Relaxed structures from a DFT study of OH adsorbed on Mo(110) precovered with 5.3 I per nm²

They can include metastable forms and reference structures, such as a clean host or a free molecule. Learned potentials proposed many of the starting structures, and made any amorphous part.

A slab (HI6Mo64O), relaxed in rev-vdW-DF2 with the first 32 atoms held:
72
Lattice="10.9074 0 0 -3.6358 10.2836 0 0 0 22.5" pbc="T T F"
Mo 0 0 6
Mo 2.727 0 6
Mo 5.454 0 6
Mo 8.181 0 6
Mo -0.909 2.571 6
Mo 1.818 2.571 6
Mo 4.545 2.571 6
Mo 7.272 2.571 6
Mo -1.818 5.142 6
Mo 0.909 5.142 6
Mo 3.636 5.142 6
Mo 6.363 5.142 6
Mo -2.727 7.713 6
Mo 0 7.713 6
Mo 2.727 7.713 6
Mo 5.454 7.713 6
Mo 0.909 1.285 8.226
Mo 3.636 1.285 8.226
Mo 6.363 1.285 8.226
Mo 9.089 1.285 8.226
Mo 0 3.856 8.226
Mo 2.727 3.856 8.226
Mo 5.454 3.856 8.226
Mo 8.181 3.856 8.226
Mo -0.909 6.427 8.226
Mo 1.818 6.427 8.226
Mo 4.545 6.427 8.226
Mo 7.272 6.427 8.226
Mo -1.818 8.998 8.226
Mo 0.909 8.998 8.226
Mo 3.636 8.998 8.226
Mo 6.363 8.998 8.226
Mo 8.188 0.012 10.43
Mo 4.534 2.555 10.434
Mo 3.656 5.149 10.446
Mo 9.083 5.136 10.416
Mo -2.713 7.739 10.449
Mo 5.438 7.692 10.443
Mo 5.46 0.002 10.458
Mo 10.903 0.005 10.464
Mo 1.831 2.577 10.454
Mo 7.304 2.57 10.489
Mo 9.983 2.576 10.512
Mo 0.901 5.141 10.456
Mo 6.375 5.133 10.455
Mo -0.01 7.729 10.472
Mo 2.734 7.703 10.471
Mo -0.929 10.282 10.481
Mo 7.295 6.406 12.531
Mo 6.363 1.18 12.588
Mo 2.767 3.825 12.609
Mo 5.413 3.855 12.558
Mo -0.059 3.976 12.602
Mo -0.89 6.42 12.611
Mo 1.889 6.428 12.584
Mo 0.84 8.999 12.609
Mo 3.624 8.975 12.609
Mo 6.321 9.013 12.55
Mo 0.979 1.317 12.667
Mo 3.643 1.316 12.654
Mo 9.072 1.294 12.714
Mo 4.594 6.404 12.708
Mo -1.87 9.033 12.73
Mo 8.192 3.833 12.782
O 8.631 2.493 14.408
H 7.838 2.257 14.933
I 6.461 5.134 14.907
I 7.254 10.06 14.937
I 1.293 3.394 14.965
I 3.293 7.466 14.987
I -0.563 7.838 14.989
I 5.067 1.139 15.107

A slab (HI6Mo64O), relaxed in rev-vdW-DF2 with the first 32 atoms held:
72
Lattice="10.9074 0 0 -3.6358 10.2836 0 0 0 22.5" pbc="T T F"
Mo 0 0 6
Mo 2.727 0 6
Mo 5.454 0 6
Mo 8.181 0 6
Mo -0.909 2.571 6
Mo 1.818 2.571 6
Mo 4.545 2.571 6
Mo 7.272 2.571 6
Mo -1.818 5.142 6
Mo 0.909 5.142 6
Mo 3.636 5.142 6
Mo 6.363 5.142 6
Mo -2.727 7.713 6
Mo 0 7.713 6
Mo 2.727 7.713 6
Mo 5.454 7.713 6
Mo 0.909 1.285 8.226
Mo 3.636 1.285 8.226
Mo 6.363 1.285 8.226
Mo 9.089 1.285 8.226
Mo 0 3.856 8.226
Mo 2.727 3.856 8.226
Mo 5.454 3.856 8.226
Mo 8.181 3.856 8.226
Mo -0.909 6.427 8.226
Mo 1.818 6.427 8.226
Mo 4.545 6.427 8.226
Mo 7.272 6.427 8.226
Mo -1.818 8.998 8.226
Mo 0.909 8.998 8.226
Mo 3.636 8.998 8.226
Mo 6.363 8.998 8.226
Mo 0.007 0.012 10.439
Mo 1.812 2.57 10.449
Mo 7.277 2.581 10.424
Mo 0.004 7.709 10.441
Mo 2.734 7.719 10.45
Mo 5.445 7.716 10.442
Mo 4.534 10.267 10.436
Mo 2.732 0.004 10.469
Mo 4.556 2.576 10.463
Mo 9.992 2.574 10.47
Mo 3.624 5.133 10.454
Mo 6.385 5.138 10.49
Mo 9.076 5.142 10.522
Mo 0.908 5.157 10.475
Mo -2.715 7.684 10.47
Mo 1.823 10.279 10.468
Mo 3.579 1.29 12.609
Mo 6.347 1.299 12.598
Mo 9.102 1.279 12.565
Mo 0.114 3.76 12.599
Mo 5.533 3.759 12.649
Mo 1.834 6.394 12.639
Mo 4.501 6.464 12.573
Mo -1.735 8.969 12.611
Mo 0.956 9.002 12.592
Mo 6.343 9.021 12.563
Mo 0.879 1.275 12.662
Mo 2.703 3.898 12.659
Mo 7.219 6.476 12.654
Mo 3.684 8.98 12.665
Mo 8.118 3.837 12.769
Mo -0.895 6.53 12.765
O 8.514 5.577 14.032
I 2.045 0.208 14.991
I 9.589 2.664 14.968
H 8.499 5.62 15.008
I 5.769 7.561 14.952
I 2.444 10.063 14.96
I 4.125 3.724 15.086
I 0.625 6.494 15.175

A slab (HI6Mo64O), relaxed in rev-vdW-DF2 with the first 32 atoms held:
72
Lattice="10.9074 0 0 -3.6358 10.2836 0 0 0 22.5" pbc="T T F"
Mo 0 0 6
Mo 2.727 0 6
Mo 5.454 0 6
Mo 8.181 0 6
Mo -0.909 2.571 6
Mo 1.818 2.571 6
Mo 4.545 2.571 6
Mo 7.272 2.571 6
Mo -1.818 5.142 6
Mo 0.909 5.142 6
Mo 3.636 5.142 6
Mo 6.363 5.142 6
Mo -2.727 7.713 6
Mo 0 7.713 6
Mo 2.727 7.713 6
Mo 5.454 7.713 6
Mo 0.909 1.285 8.226
Mo 3.636 1.285 8.226
Mo 6.363 1.285 8.226
Mo 9.089 1.285 8.226
Mo 0 3.856 8.226
Mo 2.727 3.856 8.226
Mo 5.454 3.856 8.226
Mo 8.181 3.856 8.226
Mo -0.909 6.427 8.226
Mo 1.818 6.427 8.226
Mo 4.545 6.427 8.226
Mo 7.272 6.427 8.226
Mo -1.818 8.998 8.226
Mo 0.909 8.998 8.226
Mo 3.636 8.998 8.226
Mo 6.363 8.998 8.226
Mo 1.805 2.579 10.416
Mo 7.292 2.563 10.421
Mo 0.022 7.704 10.438
Mo 5.428 7.732 10.444
Mo 4.549 10.273 10.441
Mo 0.003 0.002 10.472
Mo 5.46 0.001 10.457
Mo -0.909 2.571 10.467
Mo 4.547 2.574 10.477
Mo 0.906 5.146 10.457
Mo 3.632 5.138 10.467
Mo 6.364 5.147 10.492
Mo 9.086 5.131 10.493
Mo 2.729 7.706 10.471
Mo 8.178 7.705 10.475
Mo -0.902 10.281 10.477
Mo 3.561 1.33 12.57
Mo 6.389 1.279 12.641
Mo 9.044 1.338 12.564
Mo 0.106 3.752 12.6
Mo 5.569 3.8 12.591
Mo 1.811 6.41 12.578
Mo 7.183 6.514 12.579
Mo -1.744 8.933 12.586
Mo 3.63 9.016 12.56
Mo 0.929 1.239 12.673
Mo 2.699 3.874 12.656
Mo -0.913 6.441 12.717
Mo 0.911 8.991 12.717
Mo 6.384 9.002 12.728
Mo 8.159 3.894 12.766
Mo 4.565 6.421 12.754
O 8.413 5.674 14.057
I 4.912 0.6 14.941
I 9.59 2.784 14.966
I 4.207 4.481 14.956
H 8.394 5.734 15.03
I 0.651 7.023 15.043
I 4.67 8.302 15.012
I -2.696 9.862 15.017

A slab (HI6Mo64O), relaxed in rev-vdW-DF2 with the first 32 atoms held:
72
Lattice="10.9074 0 0 -3.6358 10.2836 0 0 0 22.5" pbc="T T F"
Mo 0 0 6
Mo 2.727 0 6
Mo 5.454 0 6
Mo 8.181 0 6
Mo -0.909 2.571 6
Mo 1.818 2.571 6
Mo 4.545 2.571 6
Mo 7.272 2.571 6
Mo -1.818 5.142 6
Mo 0.909 5.142 6
Mo 3.636 5.142 6
Mo 6.363 5.142 6
Mo -2.727 7.713 6
Mo 0 7.713 6
Mo 2.727 7.713 6
Mo 5.454 7.713 6
Mo 0.909 1.285 8.226
Mo 3.636 1.285 8.226
Mo 6.363 1.285 8.226
Mo 9.089 1.285 8.226
Mo 0 3.856 8.226
Mo 2.727 3.856 8.226
Mo 5.454 3.856 8.226
Mo 8.181 3.856 8.226
Mo -0.909 6.427 8.226
Mo 1.818 6.427 8.226
Mo 4.545 6.427 8.226
Mo 7.272 6.427 8.226
Mo -1.818 8.998 8.226
Mo 0.909 8.998 8.226
Mo 3.636 8.998 8.226
Mo 6.363 8.998 8.226
Mo -0.898 2.568 10.444
Mo 1.805 2.553 10.432
Mo 4.548 2.575 10.422
Mo 0.919 5.154 10.439
Mo 2.727 7.699 10.435
Mo 8.175 7.719 10.442
Mo -0.003 0.013 10.461
Mo 2.721 0.002 10.466
Mo 5.456 0.018 10.453
Mo 7.267 2.577 10.512
Mo 3.642 5.133 10.467
Mo 6.371 5.124 10.515
Mo 9.06 5.144 10.477
Mo -0.001 7.718 10.463
Mo 5.471 7.714 10.468
Mo 4.553 10.278 10.472
Mo 0.853 1.32 12.642
Mo 3.663 1.257 12.617
Mo 0.036 3.845 12.571
Mo 2.721 3.856 12.555
Mo -0.952 6.504 12.601
Mo 4.429 6.504 12.59
Mo -1.828 9.047 12.605
Mo 0.931 8.952 12.586
Mo 3.669 8.98 12.62
Mo 6.361 8.967 12.643
Mo 9.117 1.24 12.681
Mo 6.22 1.349 12.651
Mo 8.255 3.834 12.653
Mo 1.824 6.402 12.658
Mo 5.456 3.807 12.77
Mo 7.35 6.474 12.765
O 6.962 4.743 14.03
I 7.315 0.233 14.965
I 2.259 0.594 14.973
I 9.804 3.112 15.02
H 7.047 4.746 15.004
I 3.838 4.826 14.955
I 0.478 7.304 14.961
I 6.886 7.876 15.194

A slab (HI6Mo64O), relaxed in rev-vdW-DF2 with the first 32 atoms held:
72
Lattice="10.9074 0 0 -3.6358 10.2836 0 0 0 22.5" pbc="T T F"
Mo 0 0 6
Mo 2.727 0 6
Mo 5.454 0 6
Mo 8.181 0 6
Mo -0.909 2.571 6
Mo 1.818 2.571 6
Mo 4.545 2.571 6
Mo 7.272 2.571 6
Mo -1.818 5.142 6
Mo 0.909 5.142 6
Mo 3.636 5.142 6
Mo 6.363 5.142 6
Mo -2.727 7.713 6
Mo 0 7.713 6
Mo 2.727 7.713 6
Mo 5.454 7.713 6
Mo 0.909 1.285 8.226
Mo 3.636 1.285 8.226
Mo 6.363 1.285 8.226
Mo 9.089 1.285 8.226
Mo 0 3.856 8.226
Mo 2.727 3.856 8.226
Mo 5.454 3.856 8.226
Mo 8.181 3.856 8.226
Mo -0.909 6.427 8.226
Mo 1.818 6.427 8.226
Mo 4.545 6.427 8.226
Mo 7.272 6.427 8.226
Mo -1.818 8.998 8.226
Mo 0.909 8.998 8.226
Mo 3.636 8.998 8.226
Mo 6.363 8.998 8.226
Mo 8.187 0.012 10.43
Mo 4.534 2.555 10.434
Mo 3.656 5.149 10.446
Mo 9.083 5.136 10.416
Mo -2.713 7.739 10.449
Mo 5.438 7.692 10.443
Mo 5.46 0.001 10.459
Mo 10.903 0.005 10.464
Mo 1.831 2.577 10.454
Mo 7.304 2.57 10.489
Mo 9.983 2.576 10.512
Mo 0.901 5.141 10.456
Mo 6.375 5.133 10.455
Mo -0.01 7.729 10.472
Mo 2.734 7.703 10.471
Mo -0.929 10.282 10.481
Mo 7.295 6.407 12.531
Mo 6.363 1.179 12.589
Mo 2.767 3.825 12.609
Mo 5.414 3.855 12.557
Mo -0.059 3.976 12.602
Mo -0.89 6.421 12.611
Mo 1.889 6.428 12.583
Mo 0.84 8.999 12.609
Mo 3.624 8.975 12.609
Mo 6.322 9.013 12.551
Mo 0.979 1.318 12.667
Mo 3.643 1.316 12.654
Mo 9.072 1.293 12.714
Mo 4.594 6.403 12.708
Mo -1.869 9.033 12.73
Mo 8.192 3.832 12.782
O 8.628 2.49 14.407
H 7.833 2.254 14.929
I 6.462 5.135 14.907
I 7.256 10.059 14.937
I 1.293 3.394 14.965
I 3.294 7.466 14.987
I -0.562 7.837 14.988
I 5.068 1.138 15.107

A slab (I6Mo64), relaxed in rev-vdW-DF2 with the first 32 atoms held:
70
Lattice="10.9074 0 0 -3.6358 10.2836 0 0 0 22.5" pbc="T T F"
Mo 0 0 6
Mo 2.727 0 6
Mo 5.454 0 6
Mo 8.181 0 6
Mo -0.909 2.571 6
Mo 1.818 2.571 6
Mo 4.545 2.571 6
Mo 7.272 2.571 6
Mo -1.818 5.142 6
Mo 0.909 5.142 6
Mo 3.636 5.142 6
Mo 6.363 5.142 6
Mo -2.727 7.713 6
Mo 0 7.713 6
Mo 2.727 7.713 6
Mo 5.454 7.713 6
Mo 0.909 1.285 8.226
Mo 3.636 1.285 8.226
Mo 6.363 1.285 8.226
Mo 9.089 1.285 8.226
Mo 0 3.856 8.226
Mo 2.727 3.856 8.226
Mo 5.454 3.856 8.226
Mo 8.181 3.856 8.226
Mo -0.909 6.427 8.226
Mo 1.818 6.427 8.226
Mo 4.545 6.427 8.226
Mo 7.272 6.427 8.226
Mo -1.818 8.998 8.226
Mo 0.909 8.998 8.226
Mo 3.636 8.998 8.226
Mo 6.363 8.998 8.226
Mo 1.809 2.581 10.417
Mo 7.289 2.577 10.44
Mo 9.08 5.134 10.449
Mo 0.006 0.002 10.466
Mo 5.459 0.005 10.453
Mo -0.9 2.568 10.469
Mo 4.545 2.575 10.469
Mo 0.916 5.141 10.45
Mo 3.632 5.135 10.46
Mo 6.354 5.157 10.476
Mo 0.002 7.703 10.457
Mo 2.724 7.71 10.486
Mo 5.437 7.725 10.474
Mo 8.166 7.711 10.466
Mo -0.9 10.278 10.48
Mo 4.551 10.272 10.455
Mo 0.919 1.26 12.645
Mo 3.567 1.324 12.57
Mo 6.378 1.279 12.624
Mo 9.069 1.315 12.598
Mo 0.047 3.794 12.603
Mo 5.538 3.824 12.606
Mo 2.684 3.878 12.643
Mo 8.128 3.915 12.645
Mo 1.847 6.394 12.601
Mo 7.315 6.419 12.598
Mo -0.949 6.452 12.614
Mo -1.796 8.955 12.615
Mo 3.612 9.024 12.591
Mo 4.544 6.419 12.729
Mo 0.904 8.991 12.733
Mo 6.375 9.015 12.711
I 4.939 0.58 14.929
I 9.425 2.989 14.938
I 4.161 4.45 14.966
I 0.503 7.057 14.966
I 4.735 8.246 14.991
I -2.731 9.991 15.023
